| Crystal | Theory | Remark | Result |
|---|---|---|---|
| Zn diffusion in bulk Mo | RPBE | the same calculation in r2SCAN missed its lab check | energy of the substitutional Zn above the most stable state of Zn there 0.00 eV; energy of the pair of substitutional Zn and a vacancy on Mo sites above the most stable state of Zn there 2.59 eV |
| Zn GB diffusion in fcc Rh (along the Σ3(112)[1-10] STGB) | RPBE | the same calculation in r2SCAN missed its lab check | energy of the substitutional Zn above the most stable state of Zn there 0.00 eV; energy of the pair of substitutional Zn and a vacancy on Rh sites above the most stable state of Zn there 1.26 eV; energy of the Zn interstitial or interstitialcy above the most stable state of Zn there 1.83 eV |